Relaxed structures from a DFT study of Fe at the coincidence interface of Cu(111) with Ta-terminated WC-type TaN(0001)

They can include metastable forms and reference structures, such as a clean host or a free molecule. Learned potentials proposed many of the starting structures, and made any amorphous part.

A periodic cell (Cu83FeN27Ta36, net moment 2.5 μB), relaxed in r2SCAN with the first 30 atoms held:
147
Lattice="7.5849 4.3791 0 -7.5849 4.3791 0 0 0 25.7241" pbc="T T T"
N 2.486 1.462 21.23
N -0.05 2.927 21.23
N 5.007 2.927 21.23
N -2.579 4.377 21.23
N 2.478 4.377 21.23
N 7.535 4.377 21.23
N -0.042 5.841 21.23
N 5.015 5.841 21.23
N 2.478 7.306 21.23
Ta -0.865 1.463 22.699
Ta -3.431 2.9 22.699
Ta 1.626 2.899 22.699
Ta -5.96 4.403 22.699
Ta -0.904 4.404 22.699
Ta 4.153 4.404 22.699
Ta -3.393 5.842 22.699
Ta 1.664 5.842 22.699
Ta -0.902 7.279 22.699
Cu -1.906 1.466 25.014
Cu 0.795 1.462 24.975
Cu -5.442 3.501 25.014
Cu -0.385 3.5 25.014
Cu 4.672 3.501 25.014
Cu -2.908 3.8 25.014
Cu 2.149 3.8 25.014
Cu -4.434 5.844 25.014
Cu -1.733 5.841 24.975
Cu 0.622 5.845 25.014
Cu 3.324 5.841 24.975
Cu -0.38 8.179 25.014
Cu -0.484 0.774 1.365
Cu -4.221 2.92 1.366
Cu -1.733 2.925 1.359
Cu 0.836 2.92 1.367
Cu 3.324 2.925 1.359
Cu -5.55 5.084 1.367
Cu -0.494 5.084 1.367
Cu 4.563 5.084 1.367
Cu -3.011 5.153 1.367
Cu 2.045 5.152 1.365
Cu -1.693 7.298 1.366
Cu 0.796 7.305 1.36
Cu -2.993 2.192 3.431
Cu -0.465 2.206 3.431
Cu 2.064 2.191 3.431
Cu -6.799 4.387 3.432
Cu -4.262 4.389 3.428
Cu -1.741 4.386 3.432
Cu 0.795 4.389 3.428
Cu 3.315 4.387 3.432
Cu 5.851 4.388 3.426
Cu -2.994 6.585 3.43
Cu -0.464 6.571 3.431
Cu 2.063 6.584 3.429
Cu -1.728 1.472 5.492
Cu 0.797 1.471 5.495
Cu -5.526 3.663 5.492
Cu -2.998 3.659 5.495
Cu -0.468 3.664 5.495
Cu 2.059 3.659 5.494
Cu 4.587 3.664 5.494
Cu -4.257 5.852 5.495
Cu -1.733 5.85 5.491
Cu 0.8 5.852 5.494
Cu 3.325 5.85 5.494
Cu -0.471 8.038 5.495
Cu -0.461 0.737 7.557
Cu -4.268 2.934 7.556
Cu -1.729 2.935 7.561
Cu 0.792 2.935 7.559
Cu 3.325 2.937 7.563
Cu -5.517 5.129 7.556
Cu -2.992 5.118 7.559
Cu -0.464 5.133 7.553
Cu 2.065 5.117 7.558
Cu 4.595 5.132 7.557
Cu -1.741 7.313 7.557
Cu 0.797 7.315 7.563
Cu -3.016 2.241 9.619
Cu -0.476 2.168 9.621
Cu 2.039 2.237 9.624
Cu -6.746 4.402 9.625
Cu -4.257 4.392 9.628
Cu -1.695 4.405 9.621
Cu 0.793 4.394 9.625
Cu 3.361 4.404 9.628
Cu 5.858 4.398 9.623
Cu 2.047 6.547 9.622
Cu -3.013 6.551 9.626
Cu -0.494 6.62 9.62
Cu -1.889 1.482 11.691
Cu 0.802 1.48 11.746
Cu -5.432 3.518 11.696
Cu -0.38 3.526 11.688
Cu 4.69 3.535 11.692
Cu -2.906 3.821 11.709
Cu -4.423 5.842 11.696
Cu -1.726 5.867 11.739
Cu 0.633 5.861 11.691
Cu 3.343 5.87 11.734
Cu -0.38 8.197 11.706
Fe 2.151 3.808 11.764
Ta -0.869 1.456 14.013
Ta -3.431 2.901 14.018
Ta 1.622 2.897 14.025
Ta -5.96 4.397 14.015
Ta -0.9 4.403 14.013
Ta 4.15 4.397 14.013
Ta -3.391 5.842 14.013
Ta 1.664 5.833 14.01
Ta -0.9 7.282 14.02
N 2.491 1.457 15.489
N -0.057 2.928 15.489
N 5.007 2.925 15.486
N -2.578 4.377 15.481
N 2.478 4.376 15.483
N 7.535 4.376 15.485
N -0.042 5.84 15.485
N 5.014 5.84 15.485
N 2.479 7.305 15.484
Ta -0.891 1.461 16.909
Ta -3.418 2.921 16.909
Ta 1.638 2.92 16.913
Ta -5.946 4.38 16.909
Ta -0.89 4.38 16.909
Ta 4.167 4.38 16.91
Ta -3.418 5.84 16.909
Ta 1.638 5.84 16.909
Ta -0.89 7.3 16.91
N 2.482 1.461 18.358
N -0.048 2.922 18.358
N 5.009 2.921 18.358
N -2.576 4.38 18.358
N 2.481 4.381 18.358
N 7.537 4.381 18.358
N -0.047 5.84 18.358
N 5.01 5.841 18.358
N 2.481 7.301 18.358
Ta -0.891 1.461 19.805
Ta -3.418 2.922 19.805
Ta 1.638 2.922 19.805
Ta -5.946 4.38 19.805
Ta -0.89 4.381 19.805
Ta 4.167 4.38 19.805
Ta -3.419 5.841 19.805
Ta 1.638 5.841 19.805
Ta -0.89 7.301 19.805

A periodic cell (Cu83FeN27Ta36, net moment 2.5 μB), relaxed in r2SCAN with the first 30 atoms held:
147
Lattice="7.5849 4.3791 0 -7.5849 4.3791 0 0 0 25.7241" pbc="T T T"
N 2.486 1.462 21.23
N -0.05 2.927 21.23
N 5.007 2.927 21.23
N -2.579 4.377 21.23
N 2.478 4.377 21.23
N 7.535 4.377 21.23
N -0.042 5.841 21.23
N 5.015 5.841 21.23
N 2.478 7.306 21.23
Ta -0.865 1.463 22.699
Ta -3.431 2.9 22.699
Ta 1.626 2.899 22.699
Ta -5.96 4.403 22.699
Ta -0.904 4.404 22.699
Ta 4.153 4.404 22.699
Ta -3.393 5.842 22.699
Ta 1.664 5.842 22.699
Ta -0.902 7.279 22.699
Cu -1.906 1.466 25.014
Cu 0.795 1.462 24.975
Cu -5.442 3.501 25.014
Cu -0.385 3.5 25.014
Cu 4.672 3.501 25.014
Cu -2.908 3.8 25.014
Cu 2.149 3.8 25.014
Cu -4.434 5.844 25.014
Cu -1.733 5.841 24.975
Cu 0.622 5.845 25.014
Cu 3.324 5.841 24.975
Cu -0.38 8.179 25.014
Cu -0.481 0.77 1.367
Cu -4.219 2.916 1.365
Cu -1.731 2.922 1.359
Cu 0.837 2.915 1.366
Cu 3.326 2.922 1.359
Cu -5.549 5.08 1.367
Cu -3.01 5.149 1.366
Cu -0.492 5.08 1.367
Cu 2.046 5.149 1.365
Cu 4.565 5.079 1.367
Cu -1.691 7.295 1.366
Cu 0.797 7.301 1.36
Cu -2.99 2.184 3.43
Cu -0.462 2.199 3.431
Cu 2.067 2.184 3.432
Cu -6.795 4.379 3.432
Cu -4.259 4.381 3.427
Cu -1.738 4.379 3.432
Cu 0.798 4.381 3.427
Cu 3.318 4.379 3.431
Cu 5.855 4.381 3.427
Cu -2.991 6.577 3.431
Cu -0.462 6.564 3.431
Cu 2.067 6.578 3.43
Cu -1.724 1.461 5.494
Cu 0.801 1.461 5.494
Cu -2.994 3.648 5.493
Cu 2.063 3.649 5.495
Cu -5.52 3.653 5.494
Cu -0.464 3.653 5.495
Cu 4.592 3.654 5.492
Cu -4.253 5.841 5.494
Cu -1.727 5.84 5.494
Cu 0.805 5.841 5.491
Cu 3.329 5.84 5.494
Cu -0.465 8.028 5.496
Cu -0.456 0.726 7.56
Cu -4.261 2.921 7.558
Cu -1.726 2.922 7.56
Cu 0.796 2.92 7.56
Cu 3.332 2.923 7.559
Cu -5.514 5.117 7.559
Cu -2.987 5.104 7.556
Cu -0.454 5.116 7.555
Cu 2.072 5.103 7.558
Cu 4.601 5.118 7.558
Cu -1.732 7.302 7.555
Cu 0.804 7.3 7.56
Cu -3.014 2.221 9.624
Cu -0.472 2.155 9.627
Cu 2.043 2.219 9.625
Cu -6.743 4.387 9.625
Cu -4.253 4.379 9.627
Cu -1.69 4.388 9.617
Cu 0.806 4.378 9.627
Cu 3.372 4.387 9.624
Cu 5.862 4.38 9.627
Cu -2.998 6.537 9.617
Cu 2.054 6.532 9.625
Cu -0.484 6.595 9.617
Cu -1.893 1.455 11.696
Cu -5.426 3.505 11.701
Cu -0.386 3.523 11.683
Cu 4.689 3.509 11.699
Cu -2.906 3.796 11.698
Cu 2.155 3.796 11.7
Cu -4.397 5.839 11.677
Cu -1.724 5.84 11.737
Cu 0.637 5.83 11.694
Cu 3.333 5.84 11.743
Cu -0.381 8.151 11.681
Fe 0.806 1.459 11.831
Ta -0.867 1.46 14.017
Ta -3.433 2.898 14.018
Ta 1.623 2.903 14.018
Ta -5.958 4.403 14.018
Ta -0.904 4.404 14.011
Ta 4.152 4.405 14.018
Ta -3.392 5.841 14.01
Ta 1.666 5.841 14.017
Ta -0.905 7.279 14.01
N 2.485 1.463 15.484
N -0.051 2.926 15.484
N 5.006 2.926 15.482
N -2.579 4.378 15.483
N 2.479 4.381 15.488
N 7.535 4.378 15.484
N -0.044 5.842 15.482
N 5.01 5.841 15.488
N 2.48 7.302 15.488
Ta -0.892 1.462 16.911
Ta -3.419 2.922 16.91
Ta 1.638 2.923 16.911
Ta -5.947 4.38 16.911
Ta -0.89 4.381 16.909
Ta 4.166 4.381 16.91
Ta -3.419 5.841 16.908
Ta 1.637 5.841 16.91
Ta -0.89 7.301 16.908
N 2.481 1.462 18.358
N -0.048 2.923 18.358
N 5.009 2.922 18.358
N -2.576 4.382 18.358
N 2.48 4.381 18.358
N 7.537 4.381 18.357
N -0.048 5.841 18.358
N 5.009 5.841 18.358
N 2.48 7.301 18.358
Ta -0.891 1.462 19.805
Ta -3.418 2.922 19.805
Ta 1.638 2.922 19.805
Ta -5.947 4.381 19.805
Ta -0.89 4.381 19.805
Ta 4.167 4.381 19.806
Ta -3.419 5.841 19.805
Ta 1.638 5.841 19.805
Ta -0.89 7.301 19.805

A periodic cell (Cu83FeN27Ta36, net moment 3.1 μB), relaxed in r2SCAN with the first 30 atoms held:
147
Lattice="7.5849 4.3791 0 -7.5849 4.3791 0 0 0 25.7241" pbc="T T T"
N 2.486 1.462 21.23
N -0.05 2.927 21.23
N 5.007 2.927 21.23
N -2.579 4.377 21.23
N 2.478 4.377 21.23
N 7.535 4.377 21.23
N -0.042 5.841 21.23
N 5.015 5.841 21.23
N 2.478 7.306 21.23
Ta -0.865 1.463 22.699
Ta -3.431 2.9 22.699
Ta 1.626 2.899 22.699
Ta -5.96 4.403 22.699
Ta -0.904 4.404 22.699
Ta 4.153 4.404 22.699
Ta -3.393 5.842 22.699
Ta 1.664 5.842 22.699
Ta -0.902 7.279 22.699
Cu -1.906 1.466 25.014
Cu 0.795 1.462 24.975
Cu -5.442 3.501 25.014
Cu -0.385 3.5 25.014
Cu 4.672 3.501 25.014
Cu -2.908 3.8 25.014
Cu 2.149 3.8 25.014
Cu -4.434 5.844 25.014
Cu -1.733 5.841 24.975
Cu 0.622 5.845 25.014
Cu 3.324 5.841 24.975
Cu -0.38 8.179 25.014
Cu -0.482 0.77 1.367
Cu -4.221 2.916 1.366
Cu -1.733 2.923 1.359
Cu 0.837 2.916 1.366
Cu 3.325 2.922 1.359
Cu -5.55 5.081 1.367
Cu -3.01 5.15 1.366
Cu -0.494 5.08 1.367
Cu 4.564 5.081 1.368
Cu 2.045 5.15 1.366
Cu -1.693 7.295 1.367
Cu 0.797 7.303 1.359
Cu -2.992 2.186 3.432
Cu -0.466 2.201 3.428
Cu 2.064 2.186 3.432
Cu -6.797 4.381 3.433
Cu -4.261 4.383 3.425
Cu -1.741 4.381 3.433
Cu 0.795 4.383 3.428
Cu 3.315 4.379 3.43
Cu 5.852 4.383 3.428
Cu -2.993 6.578 3.432
Cu -0.462 6.566 3.429
Cu 2.064 6.579 3.432
Cu -1.729 1.465 5.494
Cu 0.794 1.466 5.491
Cu -5.523 3.655 5.495
Cu -2.997 3.652 5.495
Cu -0.469 3.656 5.496
Cu 2.059 3.65 5.496
Cu 4.588 3.653 5.495
Cu -4.257 5.842 5.493
Cu -1.726 5.844 5.491
Cu 0.802 5.843 5.495
Cu 3.326 5.838 5.492
Cu -0.466 8.031 5.496
Cu -0.466 0.73 7.556
Cu -4.262 2.919 7.557
Cu -1.731 2.926 7.563
Cu 0.789 2.926 7.56
Cu 3.325 2.923 7.563
Cu -5.524 5.121 7.555
Cu -2.987 5.112 7.555
Cu -0.458 5.121 7.559
Cu 2.066 5.104 7.56
Cu 4.596 5.115 7.556
Cu -1.733 7.306 7.557
Cu 0.801 7.303 7.564
Cu -3.012 2.21 9.621
Cu -0.48 2.158 9.626
Cu 2.033 2.232 9.629
Cu -6.761 4.39 9.62
Fe -4.258 4.382 9.633
Cu -1.684 4.388 9.628
Cu 0.798 4.383 9.634
Cu 3.365 4.388 9.625
Cu 5.856 4.382 9.629
Cu -3.002 6.547 9.621
Cu 2.045 6.529 9.63
Cu -0.49 6.602 9.626
Cu -1.898 1.454 11.7
Cu 0.8 1.455 11.74
Cu -5.44 3.501 11.703
Cu -0.367 3.498 11.709
Cu 4.681 3.509 11.701
Cu -2.9 3.794 11.702
Cu 2.149 3.812 11.708
Cu -4.43 5.846 11.7
Cu -1.739 5.843 11.74
Cu 0.617 5.833 11.707
Cu 3.332 5.848 11.741
Cu -0.384 8.178 11.7
Ta -0.864 1.464 14.014
Ta -3.433 2.899 14.014
Ta 1.624 2.9 14.018
Ta -5.96 4.405 14.015
Ta -0.902 4.405 14.019
Ta 4.151 4.403 14.015
Ta -3.391 5.84 14.014
Ta 1.664 5.839 14.018
Ta -0.902 7.277 14.014
N 2.487 1.463 15.485
N -0.051 2.927 15.486
N 5.006 2.926 15.483
N -2.578 4.376 15.485
N 2.478 4.376 15.486
N 7.535 4.378 15.483
N -0.042 5.842 15.486
N 5.013 5.841 15.483
N 2.477 7.306 15.485
Ta -0.891 1.462 16.909
Ta -3.418 2.922 16.909
Ta 1.638 2.922 16.91
Ta -5.946 4.381 16.909
Ta -0.89 4.381 16.91
Ta 4.167 4.381 16.909
Ta -3.419 5.841 16.909
Ta 1.638 5.841 16.91
Ta -0.89 7.302 16.909
N 2.481 1.462 18.358
N -0.048 2.922 18.358
N 5.009 2.922 18.357
N -2.576 4.381 18.358
N 2.481 4.381 18.358
N 7.537 4.381 18.357
N -0.047 5.841 18.358
N 5.01 5.841 18.357
N 2.481 7.301 18.358
Ta -0.891 1.462 19.805
Ta -3.418 2.922 19.805
Ta 1.638 2.922 19.805
Ta -5.946 4.381 19.805
Ta -0.89 4.381 19.805
Ta 4.167 4.381 19.805
Ta -3.419 5.841 19.805
Ta 1.638 5.841 19.805
Ta -0.89 7.301 19.805

A periodic cell (Cu83FeN27Ta36, net moment 3.1 μB), relaxed in r2SCAN with the first 30 atoms held:
147
Lattice="7.5849 4.3791 0 -7.5849 4.3791 0 0 0 25.7241" pbc="T T T"
N 2.486 1.462 21.23
N -0.05 2.927 21.23
N 5.007 2.927 21.23
N -2.579 4.377 21.23
N 2.478 4.377 21.23
N 7.535 4.377 21.23
N -0.042 5.841 21.23
N 5.015 5.841 21.23
N 2.478 7.306 21.23
Ta -0.865 1.463 22.699
Ta -3.431 2.9 22.699
Ta 1.626 2.899 22.699
Ta -5.96 4.403 22.699
Ta -0.904 4.404 22.699
Ta 4.153 4.404 22.699
Ta -3.393 5.842 22.699
Ta 1.664 5.842 22.699
Ta -0.902 7.279 22.699
Cu -1.906 1.466 25.014
Cu 0.795 1.462 24.975
Cu -5.442 3.501 25.014
Cu -0.385 3.5 25.014
Cu 4.672 3.501 25.014
Cu -2.908 3.8 25.014
Cu 2.149 3.8 25.014
Cu -4.434 5.844 25.014
Cu -1.733 5.841 24.975
Cu 0.622 5.845 25.014
Cu 3.324 5.841 24.975
Cu -0.38 8.179 25.014
Cu -0.484 0.767 1.365
Cu -4.222 2.912 1.365
Cu -1.734 2.918 1.359
Cu 0.834 2.912 1.366
Cu 3.323 2.918 1.358
Cu -5.552 5.076 1.366
Cu -3.014 5.146 1.365
Cu -0.495 5.076 1.366
Cu 2.043 5.144 1.365
Cu 4.561 5.076 1.366
Cu -1.694 7.29 1.366
Cu 0.794 7.298 1.359
Cu -2.996 2.177 3.43
Cu -0.468 2.192 3.431
Cu 2.061 2.177 3.428
Cu -6.801 4.372 3.431
Cu -4.265 4.374 3.426
Cu -1.746 4.373 3.429
Cu 0.791 4.375 3.427
Cu 3.312 4.372 3.43
Cu 5.851 4.376 3.423
Cu -2.996 6.571 3.43
Cu -0.467 6.556 3.43
Cu 2.06 6.569 3.427
Cu -1.732 1.453 5.493
Cu 0.793 1.451 5.492
Cu -5.529 3.638 5.488
Cu -3.003 3.639 5.495
Cu -0.476 3.645 5.492
Cu 2.055 3.639 5.491
Cu 4.588 3.646 5.488
Cu -4.262 5.831 5.489
Cu -1.737 5.831 5.494
Cu 0.795 5.83 5.493
Cu 3.321 5.829 5.493
Cu -0.473 8.019 5.493
Cu -5.525 5.096 7.548
Cu -0.469 0.711 7.557
Cu -4.274 2.904 7.557
Cu -1.739 2.909 7.562
Cu 0.783 2.911 7.556
Cu 3.327 2.912 7.55
Cu -3 5.09 7.556
Cu -0.471 5.106 7.556
Cu 2.058 5.088 7.558
Cu 4.591 5.107 7.556
Cu -1.741 7.289 7.556
Cu 0.791 7.283 7.559
Cu -0.503 2.137 9.625
Cu -3.033 2.207 9.626
Fe 2.028 2.207 9.623
Cu -6.765 4.366 9.619
Cu -4.272 4.361 9.628
Cu -1.704 4.372 9.622
Cu 0.775 4.378 9.633
Cu 3.356 4.378 9.623
Cu 5.837 4.367 9.631
Cu -3.015 6.516 9.62
Cu 2.034 6.517 9.624
Cu -0.504 6.588 9.625
Cu -1.927 1.442 11.712
Cu 0.771 1.451 11.743
Cu -5.462 3.491 11.698
Cu -0.405 3.492 11.7
Cu 4.644 3.488 11.699
Cu -2.931 3.792 11.694
Cu 2.116 3.796 11.697
Cu -4.462 5.815 11.719
Cu -1.754 5.834 11.742
Cu 0.599 5.828 11.713
Cu 3.305 5.832 11.742
Cu -0.407 8.172 11.694
Ta -0.866 1.465 14.022
Ta -3.431 2.902 14.015
Ta 1.626 2.901 14.011
Ta -5.956 4.408 14.015
Ta -0.901 4.407 14.016
Ta 4.156 4.408 14.016
Ta -3.389 5.843 14.024
Ta 1.664 5.845 14.019
Ta -0.902 7.28 14.015
N 2.488 1.464 15.485
N -0.049 2.929 15.485
N 5.008 2.93 15.486
N -2.577 4.378 15.488
N 2.479 4.379 15.485
N 7.535 4.379 15.486
N -0.041 5.843 15.486
N 5.015 5.844 15.487
N 2.479 7.309 15.486
Ta -0.89 1.463 16.911
Ta -3.418 2.923 16.91
Ta 1.639 2.923 16.909
Ta -5.946 4.382 16.91
Ta -0.889 4.382 16.91
Ta 4.167 4.382 16.91
Ta -3.418 5.843 16.912
Ta 1.639 5.843 16.91
Ta -0.889 7.303 16.91
N 2.482 1.463 18.358
N -0.047 2.923 18.358
N 5.01 2.923 18.358
N -2.575 4.382 18.358
N 2.481 4.382 18.358
N 7.538 4.382 18.358
N -0.047 5.842 18.358
N 5.01 5.843 18.358
N 2.481 7.302 18.358
Ta -0.89 1.462 19.806
Ta -3.418 2.922 19.806
Ta 1.639 2.923 19.805
Ta -5.946 4.381 19.806
Ta -0.89 4.381 19.806
Ta 4.167 4.381 19.806
Ta -3.419 5.842 19.806
Ta 1.638 5.842 19.806
Ta -0.89 7.302 19.806

A periodic cell (Cu84FeN27Ta36, net moment 2.6 μB), relaxed in r2SCAN with the first 30 atoms held:
148
Lattice="7.5849 4.3791 0 -7.5849 4.3791 0 0 0 25.7241" pbc="T T T"
N 2.486 1.462 21.23
N -0.05 2.927 21.23
N 5.007 2.927 21.23
N -2.579 4.377 21.23
N 2.478 4.377 21.23
N 7.535 4.377 21.23
N -0.042 5.841 21.23
N 5.015 5.841 21.23
N 2.478 7.306 21.23
Ta -0.865 1.463 22.699
Ta -3.431 2.9 22.699
Ta 1.626 2.899 22.699
Ta -5.96 4.403 22.699
Ta -0.904 4.404 22.699
Ta 4.153 4.404 22.699
Ta -3.393 5.842 22.699
Ta 1.664 5.842 22.699
Ta -0.902 7.279 22.699
Cu -1.906 1.466 25.014
Cu 0.795 1.462 24.975
Cu -5.442 3.501 25.014
Cu -0.385 3.5 25.014
Cu 4.672 3.501 25.014
Cu -2.908 3.8 25.014
Cu 2.149 3.8 25.014
Cu -4.434 5.844 25.014
Cu -1.733 5.841 24.975
Cu 0.622 5.845 25.014
Cu 3.324 5.841 24.975
Cu -0.38 8.179 25.014
Cu -1.734 2.925 1.345
Cu 3.322 2.925 1.343
Cu 0.793 7.304 1.348
Cu -0.485 0.774 1.352
Cu -4.222 2.918 1.352
Cu 0.835 2.92 1.352
Cu -5.554 5.082 1.355
Cu -0.497 5.082 1.352
Cu 4.562 5.081 1.354
Cu -3.016 5.153 1.352
Cu 2.044 5.154 1.354
Cu -1.692 7.296 1.354
Cu -2.995 2.189 3.401
Cu -0.467 2.205 3.403
Cu 2.06 2.193 3.404
Cu -6.804 4.384 3.412
Cu -4.27 4.386 3.402
Cu -1.747 4.385 3.402
Cu 0.793 4.392 3.4
Cu 3.315 4.384 3.404
Cu 5.851 4.383 3.402
Cu -2.999 6.581 3.403
Cu -0.466 6.567 3.41
Cu 2.06 6.586 3.411
Cu -1.733 1.464 5.447
Cu -3.008 3.659 5.448
Cu -0.47 3.666 5.446
Cu 0.791 1.472 5.455
Cu -5.539 3.664 5.473
Cu 2.059 3.666 5.454
Cu 4.587 3.652 5.457
Cu -1.74 5.846 5.453
Cu 3.324 5.847 5.45
Cu -4.274 5.851 5.455
Cu 0.799 5.855 5.469
Cu -0.473 8.028 5.471
Cu -0.459 0.732 7.501
Cu -4.279 2.924 7.499
Cu -1.735 2.932 7.47
Cu 0.809 2.946 7.492
Cu 3.318 2.932 7.518
Cu -5.539 5.131 7.532
Cu -3.021 5.13 7.49
Cu -0.473 5.141 7.499
Cu 2.069 5.127 7.523
Cu 4.586 5.101 7.492
Cu -1.74 7.298 7.529
Cu 0.789 7.312 7.566
Cu -3.003 2.16 9.482
Cu -0.433 2.222 9.481
Cu -4.262 4.351 9.544
Cu -1.774 4.417 9.478
Cu 0.754 4.422 9.53
Cu 5.879 4.412 9.536
Cu 2.079 2.219 9.611
Cu -6.727 4.416 9.64
Cu 3.319 4.365 9.601
Cu 2.041 6.522 9.625
Cu -3.031 6.592 9.605
Cu -0.522 6.63 9.64
Cu -1.538 1.551 11.513
Cu -3.018 3.454 11.514
Cu -0.642 3.795 11.507
Cu 0.859 2.068 11.72
Cu 3.799 5.491 11.718
Cu -2.267 5.632 11.712
Cu 3.326 2.943 11.755
Cu 5.525 3.589 11.788
Cu 1.657 4.502 11.781
Fe -4.798 5.077 11.861
Cu 0.013 6.149 11.916
Cu 2.195 7.184 11.903
Cu 0.191 8.57 11.915
Ta -0.874 1.448 13.995
Ta -3.435 2.911 13.997
Ta 1.647 2.917 14.035
Ta -0.883 4.401 13.993
Ta 4.162 4.373 14.038
Ta -3.421 5.848 14.029
Ta -5.942 4.378 14.063
Ta 1.639 5.833 14.064
Ta -0.889 7.301 14.065
N 2.486 1.462 15.502
N -0.045 2.92 15.481
N 5.007 2.927 15.508
N -2.576 4.379 15.479
N 2.483 4.375 15.507
N 7.529 4.383 15.507
N -0.047 5.838 15.502
N 5.01 5.84 15.48
N 2.487 7.298 15.505
Ta -0.891 1.464 16.91
Ta -3.414 2.92 16.91
Ta 1.637 2.921 16.921
Ta -5.946 4.381 16.929
Ta -0.891 4.378 16.909
Ta 4.168 4.382 16.921
Ta -3.416 5.839 16.92
Ta 1.64 5.839 16.928
Ta -0.891 7.3 16.928
N 2.482 1.462 18.367
N -0.049 2.922 18.361
N 5.009 2.921 18.368
N -2.574 4.379 18.361
N 2.482 4.38 18.368
N 7.536 4.383 18.367
N -0.048 5.838 18.367
N 5.011 5.842 18.361
N 2.484 7.301 18.367
Ta -0.89 1.462 19.808
Ta -3.417 2.922 19.808
Ta 1.638 2.922 19.81
Ta -5.946 4.381 19.811
Ta -0.89 4.38 19.808
Ta 4.167 4.381 19.81
Ta -3.418 5.84 19.809
Ta 1.638 5.84 19.811
Ta -0.89 7.301 19.811

A periodic cell (Cu84FeN27Ta36, net moment 2.3 μB), relaxed in r2SCAN with the first 30 atoms held:
148
Lattice="7.5849 4.3791 0 -7.5849 4.3791 0 0 0 25.7241" pbc="T T T"
N 2.486 1.462 21.23
N -0.05 2.927 21.23
N 5.007 2.927 21.23
N -2.579 4.377 21.23
N 2.478 4.377 21.23
N 7.535 4.377 21.23
N -0.042 5.841 21.23
N 5.015 5.841 21.23
N 2.478 7.306 21.23
Ta -0.865 1.463 22.699
Ta -3.431 2.9 22.699
Ta 1.626 2.899 22.699
Ta -5.96 4.403 22.699
Ta -0.904 4.404 22.699
Ta 4.153 4.404 22.699
Ta -3.393 5.842 22.699
Ta 1.664 5.842 22.699
Ta -0.902 7.279 22.699
Cu -1.906 1.466 25.014
Cu 0.795 1.462 24.975
Cu -5.442 3.501 25.014
Cu -0.385 3.5 25.014
Cu 4.672 3.501 25.014
Cu -2.908 3.8 25.014
Cu 2.149 3.8 25.014
Cu -4.434 5.844 25.014
Cu -1.733 5.841 24.975
Cu 0.622 5.845 25.014
Cu 3.324 5.841 24.975
Cu -0.38 8.179 25.014
Cu -1.717 2.923 1.346
Cu 3.339 2.922 1.343
Cu 0.81 7.301 1.349
Cu -0.467 0.772 1.353
Cu -4.205 2.915 1.351
Cu 0.852 2.918 1.352
Cu -5.537 5.079 1.355
Cu -0.478 5.079 1.355
Cu 4.58 5.078 1.354
Cu -2.998 5.15 1.353
Cu 2.061 5.152 1.355
Cu -1.675 7.294 1.352
Cu -2.963 2.184 3.402
Cu -0.435 2.202 3.403
Cu 2.092 2.188 3.404
Cu -6.772 4.38 3.412
Cu -4.238 4.381 3.402
Cu -1.715 4.381 3.405
Cu 0.826 4.388 3.405
Cu 3.347 4.38 3.403
Cu 5.884 4.379 3.402
Cu -2.966 6.577 3.403
Cu -0.435 6.563 3.412
Cu 2.091 6.581 3.411
Cu -1.686 1.46 5.449
Cu -2.962 3.652 5.45
Cu -0.423 3.66 5.45
Cu 0.838 1.466 5.454
Cu 4.634 3.646 5.455
Cu -5.492 3.656 5.471
Cu 2.108 3.661 5.455
Cu -4.222 5.843 5.453
Cu -1.693 5.839 5.457
Cu 0.844 5.849 5.474
Cu 3.368 5.84 5.452
Cu -0.427 8.023 5.471
Cu -0.397 0.727 7.5
Cu -4.22 2.914 7.5
Cu -1.677 2.927 7.476
Cu 0.87 2.94 7.49
Cu 3.383 2.923 7.514
Cu -5.474 5.122 7.52
Cu -2.955 5.117 7.501
Cu -0.411 5.13 7.511
Cu 2.125 5.117 7.529
Cu 4.645 5.091 7.492
Cu -1.679 7.288 7.526
Cu 0.85 7.309 7.568
Cu -2.935 2.146 9.48
Cu -0.363 2.215 9.476
Cu -4.184 4.341 9.537
Cu -1.692 4.404 9.507
Cu 5.962 4.393 9.53
Cu 2.153 2.207 9.588
Cu 3.386 4.35 9.605
Cu -6.649 4.417 9.644
Cu 0.824 4.404 9.553
Cu 2.111 6.519 9.626
Cu -2.953 6.585 9.604
Cu -0.438 6.624 9.64
Cu -1.472 1.513 11.489
Cu -2.951 3.417 11.529
Cu -0.562 3.733 11.556
Cu 0.94 1.998 11.69
Cu 3.865 5.478 11.709
Cu -2.254 5.592 11.724
Cu 3.332 2.869 11.758
Cu 5.509 3.558 11.764
Cu 1.73 4.494 11.795
Cu -4.745 5.007 11.783
Cu 0.023 6.08 11.918
Cu 2.231 7.141 11.915
Fe 0.199 8.506 11.956
Ta -0.884 1.453 13.985
Ta -3.443 2.913 14
Ta 1.628 2.919 14.03
Ta -0.904 4.399 14.012
Ta 4.148 4.371 14.029
Ta -3.422 5.848 14.037
Ta -5.95 4.38 14.056
Ta 1.624 5.841 14.067
Ta -0.893 7.303 14.056
N 2.477 1.471 15.505
N -0.055 2.922 15.484
N 4.996 2.924 15.505
N -2.585 4.382 15.485
N 2.473 4.377 15.501
N 7.529 4.384 15.498
N -0.054 5.838 15.509
N 5.001 5.838 15.48
N 2.476 7.3 15.506
Ta -0.897 1.464 16.909
Ta -3.421 2.921 16.91
Ta 1.631 2.922 16.919
Ta -5.952 4.383 16.927
Ta -0.897 4.379 16.913
Ta 4.162 4.383 16.918
Ta -3.424 5.841 16.92
Ta 1.634 5.84 16.929
Ta -0.896 7.301 16.927
N 2.478 1.463 18.367
N -0.053 2.921 18.362
N 5.005 2.922 18.367
N -2.579 4.38 18.363
N 2.478 4.38 18.367
N 7.532 4.384 18.365
N -0.052 5.839 18.368
N 5.007 5.842 18.361
N 2.48 7.302 18.367
Ta -0.893 1.462 19.807
Ta -3.42 2.922 19.808
Ta 1.636 2.922 19.809
Ta -5.948 4.381 19.811
Ta -0.892 4.38 19.808
Ta 4.165 4.381 19.809
Ta -3.421 5.841 19.809
Ta 1.636 5.841 19.811
Ta -0.892 7.301 19.811
